Calculated properties

r2SCAN+U predicts that WFeSr<sub>3</sub>O<sub>7</sub> (I4mm, no. 107) has a net spin moment of 0.00 μB/atom.

r2SCAN+U gives olivine-type lithium iron arsenate a computed minimum direct band gap of 2.18 eV and a computed fundamental gap including spin–orbit effects of 2.14 eV.

r2SCAN+D4, from the Fermi surface predicts that CdI2-type rhodium ditelluride has a mean free-carrier plasma frequency ω<sub>pl</sub> of 5.30 eV.

DFT (r2SCAN) predicts that chalcopyrite-type LiPN<sub>2</sub> has a κ<sub>lat</sub> along the a axis at 300 K from the phonon Boltzmann equation in r2SCAN of 42.33 W/(m K), a lattice thermal conductivity along the b axis at 300 K (BTE, r2SCAN) of 42.33 W/(m K), a lattice contribution to the c-axis thermal conductivity at 300 K from Boltzmann transport theory at the r2SCAN level of 46.88 W/(m K), a MFP below which phonons contribute 50% of κ<sub>lat</sub> at 300 K (r²SCAN, BTE) of 65.9 nm, a Tr(κ<sub>L</sub>)/3 of the isotopically pure material at 300 K (BTE, r2SCAN functional) of 45.90 W/(m K) and a four-phonon scattering fraction for heat-carrying modes at 300 K from the Boltzmann transport equation with r2SCAN of 3.8 %.

r2SCAN+U predicts that Ni34Re3O40 (I4/mmm) has a phonon mean free path at 50% cumulative lattice thermal conductivity at 300 K (BTE, r2SCAN+U) of 183.3 nm and a four-phonon contribution to the total scattering rate of heat-carrying phonons at 300 K (BTE, r2SCAN+U) of 5.5 %.

DFT (r2SCAN) predicts that Ni9O10 (P-1) has a cell volume per atom of 9.3 Å^3/atom.

DFT (r2SCAN) gives platinum digermanide (Pnnm, no. 58) a smallest unscreened plasma frequency for any polarisation direction of 3.87 eV, a maximum plasma frequency over all directions of 4.96 eV, an a-axis plasma frequency of 3.93 eV, an unscreened plasma frequency along b of 4.96 eV, an ω<sub>p</sub>,c of 3.87 eV and a root mean square Fermi velocity of 6.07 10⁵ m/s.

DFT (r2SCAN) gives a (0001) slab of Ga<sub>5</sub>Ta<sub>6</sub> (P6<sub>3</sub>/mmc, no. 194) a γ<sub>surf</sub> of 2.23 J m⁻².

optB86b-vdW predicts that BaIrIn2 (Cmcm) has a ρ of 9.07 g/cm³, an energy relative to competing phases of -3 meV/atom and a DOS(E<sub>F</sub>) of 0.46 per eV per atom.

r2SCAN+rVV10 gives Sn<sub>2</sub>Zn<sub>2</sub>Sb<sub>3</sub>As (C2, no. 5) a κ<sub>lat</sub> along the a axis at 300 K from the phonon Boltzmann equation in r2SCAN of 11.05 W/(m K), a lattice thermal conductivity along the b axis at 300 K (BTE, r2SCAN) of 10.99 W/(m K), a lattice contribution to the c-axis thermal conductivity at 300 K from Boltzmann transport theory at the r2SCAN level of 10.90 W/(m K), a MFP below which phonons contribute 50% of κ<sub>lat</sub> at 300 K (r²SCAN, BTE) of 202.3 nm, a Tr(κ<sub>L</sub>)/3 of the isotopically pure material at 300 K (BTE, r2SCAN functional) of 11.17 W/(m K) and a four-phonon scattering fraction for heat-carrying modes at 300 K from the Boltzmann transport equation with r2SCAN of 11.9 %.

DFT (r2SCAN) gives RuTi<sub>3</sub> (Immm, no. 71) a spin polarization of the current (negative for minority spin) of 0.00 %, a smallest unscreened plasma frequency for any polarisation direction of 3.56 eV, a maximum plasma frequency over all directions of 4.48 eV, a resistivity × mean free path (ρλ) of 10.2 10⁻¹⁶ Ω m², a (ρλ)_min (best transport axis) of 7.5 10⁻¹⁶ Ω m² and a ρλ along the worst axis of 13.0 10⁻¹⁶ Ω m².

hybrid DFT (HSE06) predicts that CuLa<sub>2</sub>RbS<sub>4</sub> (Cmcm, no. 63) (temperature: 300) has a κ<sub>ph</sub> at 300 K along the most thermally conductive direction, from the BTE at the HSE06 level of 2.16 W/(m K), an isotopically pure mean κ<sub>L</sub> at 300 K (HSE06, BTE) of 1.69 W/(m K), a fraction of the scattering of heat-carrying phonons arising from four-phonon (4ph) processes in an HSE06 Boltzmann transport calculation at 300 K of 16.2 %, a phonon MFP at 50% of cumulative κ<sub>L</sub> at 300 K from the HSE06 Boltzmann transport equation of 27.9 nm, a lattice thermal conductivity along the a axis at 300 K from the Boltzmann transport equation with HSE06 of 2.16 W/(m K) and a b-axis lattice thermal conductivity at 300 K (HSE06, phonon BTE) of 1.39 W/(m K).

hybrid DFT (HSE06) gives natroxalate (sodium oxalate) a computed E<sub>gap</sub> of 5.11 eV.

strained cells' stresses (r2SCAN) predicts that BiLa<sub>3</sub>O<sub>7</sub> (Cmcm, no. 63) has a P-wave modulus M as provided to AMSET of 222 GPa.

Meep, on r2SCAN gives Ir<sub>2</sub>CrTiB<sub>2</sub> (P-62m, no. 189) a dense-line contrast of the mask of 93.3 % and a mask ΔBF between two pitches of 8.5 nm.

a fit to the RPA's screening (on r2SCAN's bands) gives SrBa<sub>2</sub>O<sub>3</sub> (Immm, no. 71) an inverse screening radius of 1.36 Å⁻¹.